[PET-OMat-S (machine-learned potential)] orthorhombic Ti4In (Immm): shear modulus (Hill average) = 37.22 GPa, Young's modulus (Hill average) = 99.16 GPa, Poisson's ratio (Hill average) = 0.332, longitudinal speed of sound in a polycrystal = 5.153 km/s, transverse speed of sound in a polycrystal = 2.583 km/s, elastic Debye temperature = 327.7 K
[SevenNet-0+D3(BJ) (machine-learned potential)] monoclinic ordered SrAgBiSe1.5S1.5 (Pm), superlattice with a 1 + 1 repeat: shear modulus (Hill average) = 16.18 GPa, Young's modulus (Hill average) = 42.83 GPa, highest zone-centre vibration of the computed cell = 236.7 cm⁻¹, Poisson's ratio (Hill average) = 0.324, longitudinal speed of sound in a polycrystal = 3.142 km/s, transverse speed of sound in a polycrystal = 1.605 km/s
[LDA+U] tetragonal LaYZn2As2O2 (P4mm), superlattice with a 1 + 1 repeat: shear modulus (Hill average) = 40.76 GPa, Young's modulus (Hill average) = 105.4 GPa, Poisson's ratio (Hill average) = 0.293, longitudinal speed of sound in a polycrystal = 4.604 km/s, transverse speed of sound in a polycrystal = 2.490 km/s, elastic Debye temperature = 321.4 K
[PET-OMat-S+D3(BJ) (machine-learned potential)] trigonal ordered Mg0.5Zn0.5O (P3m1), superlattice with a 1 + 1 repeat: shear modulus (Hill average) = 44.16 GPa, Young's modulus (Hill average) = 118.6 GPa, Poisson's ratio (Hill average) = 0.343, longitudinal speed of sound in a polycrystal = 6.622 km/s, transverse speed of sound in a polycrystal = 3.240 km/s, elastic Debye temperature = 473.2 K
[MACE-MPA-0 (machine-learned potential)] tetragonal ScPtPdCd (I-4m2): shear modulus (Hill average) = 46.53 GPa, Young's modulus (Hill average) = 124.3 GPa, elastic constant C11 = 175.1 GPa, elastic constant C12 = 70.31 GPa, elastic constant C13 = 122.4 GPa, elastic constant C33 = 184.1 GPa
[MACE-MPA-0+D3(BJ) (machine-learned potential)] rhombohedral Ti2Fe3As2 (R3m): shear modulus (Hill average) = 82.48 GPa, Young's modulus (Hill average) = 224.2 GPa, elastic constant C11 = 384.7 GPa, elastic constant C12 = 206.9 GPa, elastic constant C13 = 209.7 GPa, elastic constant C33 = 365.6 GPa
[PET-MAD-S 1.6 (machine-learned potential)] orthorhombic ZrTaV4 (Pmma), superlattice with a 2 + 2 repeat: shear modulus (Hill average) = 49.78 GPa, Young's modulus (Hill average) = 133.2 GPa, Poisson's ratio (Hill average) = 0.338, longitudinal speed of sound in a polycrystal = 4.933 km/s, transverse speed of sound in a polycrystal = 2.440 km/s, elastic Debye temperature = 325.3 K
[MACE-MPA-0 (machine-learned potential)] tetragonal CrRu3Zn2 (P4/mmm): shear modulus (Hill average) = 82.93 GPa, Young's modulus (Hill average) = 217.3 GPa, elastic constant C11 = 270.6 GPa, elastic constant C12 = 169.1 GPa, elastic constant C13 = 157.6 GPa, elastic constant C33 = 222.9 GPa
[Stillinger-Weber (force field)] monoclinic ordered Zn0.5Cd0.5S0.25Se0.25Te0.5 (C2), superlattice with a 1 + 1 repeat: shear modulus (Hill average) = 29.26 GPa, Young's modulus (Hill average) = 75.91 GPa, highest zone-centre vibration of the computed cell = 408.0 cm⁻¹, Poisson's ratio (Hill average) = 0.297, longitudinal speed of sound in a polycrystal = 4.293 km/s, transverse speed of sound in a polycrystal = 2.307 km/s
[PET-OMAD-S (machine-learned potential)] tetragonal La2ScGaC (P4/mmm): shear modulus (Hill average) = 30.79 GPa, Young's modulus (Hill average) = 79.95 GPa, elastic constant C11 = 135.2 GPa, elastic constant C12 = 18.88 GPa, elastic constant C13 = 35.04 GPa, elastic constant C33 = 149.2 GPa
[PET-MAD-S 1.6 (machine-learned potential)] tetragonal ordered Ba0.5Ca0.5Ag2Ge2 (P4/mmm), superlattice with a 1 + 1 repeat: shear modulus (Hill average) = 31.96 GPa, Young's modulus (Hill average) = 82.76 GPa, Poisson's ratio (Hill average) = 0.295, longitudinal speed of sound in a polycrystal = 3.990 km/s, transverse speed of sound in a polycrystal = 2.152 km/s, elastic Debye temperature = 256.7 K
[rigid-ion Morse (force field)] orthorhombic ordered Sr0.5Ca0.5GeO3 (Pmma), superlattice with a 2 + 2 repeat: shear modulus (Hill average) = 116.0 GPa, Young's modulus (Hill average) = 293.3 GPa, Poisson's ratio (Hill average) = 0.264, longitudinal speed of sound in a polycrystal = 8.013 km/s, transverse speed of sound in a polycrystal = 4.536 km/s, elastic Debye temperature = 678.0 K
[MACE-MPA-0 (machine-learned potential)] monoclinic ordered Ta0.5Nb0.5As2 (P2/m), superlattice with a 1 + 1 repeat: shear modulus (Hill average) = 79.49 GPa, Young's modulus (Hill average) = 201.2 GPa, Poisson's ratio (Hill average) = 0.266, longitudinal speed of sound in a polycrystal = 5.336 km/s, transverse speed of sound in a polycrystal = 3.015 km/s, elastic Debye temperature = 379.9 K
[SevenNet-l3i5 (machine-learned potential)] LaYAl2O6 (P4/mmm), 1 + 1 superlattice: shear modulus (Hill average) = 115.0 GPa, Young's modulus (Hill average) = 289.2 GPa, Poisson's ratio (Hill average) = 0.257, longitudinal speed of sound in a polycrystal = 7.745 km/s, transverse speed of sound in a polycrystal = 4.428 km/s, elastic Debye temperature = 664.9 K
[PET-MAD-S 1.6 (machine-learned potential)] BaSrHgSn (P4/mmm), 1 + 1 superlattice: shear modulus (Hill average) = 27.80 GPa, Young's modulus (Hill average) = 66.50 GPa, elastic constant C11 = 80.43 GPa, elastic constant C12 = 14.54 GPa, elastic constant C13 = 15.63 GPa, elastic constant C33 = 75.75 GPa
[PET-OMat-S (machine-learned potential)] orthorhombic MnCo3Ga2 (Cmmm): shear modulus (Hill average) = 74.87 GPa, Young's modulus (Hill average) = 195.7 GPa, Poisson's ratio (Hill average) = 0.307, longitudinal speed of sound in a polycrystal = 5.573 km/s, transverse speed of sound in a polycrystal = 2.941 km/s, elastic Debye temperature = 429.1 K
[SevenNet-0 (machine-learned potential)] CrMnAsP (P21), 2 + 2 superlattice: shear modulus (Hill average) = 58.43 GPa, Young's modulus (Hill average) = 152.9 GPa, Poisson's ratio (Hill average) = 0.309, longitudinal speed of sound in a polycrystal = 5.622 km/s, transverse speed of sound in a polycrystal = 2.957 km/s, elastic Debye temperature = 416.3 K
[DFT (PBEsol)] trigonal NaAgCdSeS (P3m1), superlattice with a 1 + 1 repeat: shear modulus (Hill average) = 13.10 GPa, Young's modulus (Hill average) = 35.06 GPa, elastic constant C11 = 67.52 GPa, elastic constant C12 = 37.40 GPa, elastic constant C13 = 20.62 GPa, elastic constant C33 = 45.85 GPa
[DFT (PBEsol)] tetragonal YScN2 (P4/mmm), superlattice with a 3 + 3 repeat: shear modulus (Hill average) = 139.2 GPa, Young's modulus (Hill average) = 333.4 GPa, Poisson's ratio (Hill average) = 0.198, longitudinal speed of sound in a polycrystal = 8.403 km/s, transverse speed of sound in a polycrystal = 5.158 km/s, elastic Debye temperature = 723.7 K
[SevenNet-0 (machine-learned potential)] AgAuCu2Co2Sn2 (Pmmm), 1 + 1 superlattice: shear modulus (Hill average) = 23.94 GPa, Young's modulus (Hill average) = 67.32 GPa, Poisson's ratio (Hill average) = 0.406, longitudinal speed of sound in a polycrystal = 3.788 km/s, transverse speed of sound in a polycrystal = 1.508 km/s, elastic Debye temperature = 203.9 K
[MACE-MPA-0 (machine-learned potential)] CaIrO3-type sodium zinc fluoride: shear modulus (Hill average) = 27.88 GPa, Young's modulus (Hill average) = 71.89 GPa, Poisson's ratio (Hill average) = 0.289, longitudinal speed of sound in a polycrystal = 4.854 km/s, transverse speed of sound in a polycrystal = 2.642 km/s, elastic Debye temperature = 382.3 K
[PET-OMat-S (machine-learned potential)] SrNiAu2 (R3m): shear modulus (Hill average) = 20.29 GPa, Young's modulus (Hill average) = 54.35 GPa, elastic constant C11 = 108.2 GPa, elastic constant C12 = 52.58 GPa, elastic constant C13 = 34.61 GPa, elastic constant C33 = 68.72 GPa
[DFT (r2SCAN)] triclinic ordered CsTe0.5Se0.5S2 (P1): shear modulus (Hill average) = 5.56 GPa, Young's modulus (Hill average) = 14.83 GPa, highest zone-centre vibration of the computed cell = 471.2 cm⁻¹, Poisson's ratio (Hill average) = 0.333, longitudinal speed of sound in a polycrystal = 2.489 km/s, transverse speed of sound in a polycrystal = 1.246 km/s
[WC] hexagonal strontium oxide (P63/mmc): shear modulus (Hill average) = 51.44 GPa, Young's modulus (Hill average) = 130.7 GPa, elastic constant C11 = 165.8 GPa, elastic constant C12 = 73.45 GPa, elastic constant C13 = 34.08 GPa, elastic constant C33 = 242.5 GPa; vs experiment: SrO (cubic, Fm-3m): Young's modulus 143 GPa (293 K, polycrystal average from single-crystal data); SrO (rocksalt, Fm-3m): shear modulus 59 GPa
[MACE-MPA-0 (machine-learned potential)] Ti2CuAl2 (I4mm): shear modulus (Hill average) = 69.38 GPa, Young's modulus (Hill average) = 176.9 GPa, elastic constant C11 = 199.2 GPa, elastic constant C12 = 73.53 GPa, elastic constant C13 = 111.5 GPa, elastic constant C33 = 194.3 GPa
[PET-OMat-S (machine-learned potential)] L10 titanium aluminide: shear modulus (Hill average) = 62.18 GPa, Young's modulus (Hill average) = 157.0 GPa, elastic constant C11 = 181.2 GPa, elastic constant C12 = 62.26 GPa, elastic constant C13 = 90.26 GPa, elastic constant C33 = 144.7 GPa; vs experiment: TiAl (γ, P4/mmm): shear modulus 75.7 GPa (298 K), Young's modulus 175 GPa
[MACE-MPA-0 (machine-learned potential)] NiPtAl4 (P4/mmm), 1 + 1 superlattice: shear modulus (Hill average) = 44.24 GPa, Young's modulus (Hill average) = 117.0 GPa, Poisson's ratio (Hill average) = 0.323, longitudinal speed of sound in a polycrystal = 5.261 km/s, transverse speed of sound in a polycrystal = 2.691 km/s, elastic Debye temperature = 353.4 K
[rigid-ion Morse (force field)] tetragonal SrLi2O2 (I41/amd): shear modulus (Hill average) = 27.32 GPa, Young's modulus (Hill average) = 71.26 GPa, elastic constant C11 = 102.0 GPa, elastic constant C12 = 13.17 GPa, elastic constant C13 = 43.30 GPa, elastic constant C33 = 182.1 GPa
[PET-OMat-S (machine-learned potential)] MnCo2Al4 (P4/mmm) (remark: not the ground state): shear modulus (Hill average) = 79.52 GPa, Young's modulus (Hill average) = 200.6 GPa, elastic constant C11 = 275.1 GPa, elastic constant C12 = 44.87 GPa, elastic constant C13 = 100.6 GPa, elastic constant C33 = 219.0 GPa
[MACE-MPA-0 (machine-learned potential)] tetragonal BaPtGaSn2 (I4mm): shear modulus (Hill average) = 27.86 GPa, Young's modulus (Hill average) = 71.81 GPa, elastic constant C11 = 92.07 GPa, elastic constant C12 = 31.12 GPa, elastic constant C13 = 42.28 GPa, elastic constant C33 = 95.59 GPa
[MACE-MPA-0 (machine-learned potential)] YNiPtB2C (Cmme), 1 + 1 superlattice: shear modulus (Hill average) = 75.23 GPa, Young's modulus (Hill average) = 198.3 GPa, Poisson's ratio (Hill average) = 0.318, longitudinal speed of sound in a polycrystal = 5.678 km/s, transverse speed of sound in a polycrystal = 2.934 km/s, elastic Debye temperature = 428.1 K
[PET-OMat-S (machine-learned potential)] FeCo4Pt (Amm2): shear modulus (Hill average) = 78.44 GPa, Young's modulus (Hill average) = 201.2 GPa, Poisson's ratio (Hill average) = 0.283, longitudinal speed of sound in a polycrystal = 4.783 km/s, transverse speed of sound in a polycrystal = 2.633 km/s, elastic Debye temperature = 382.6 K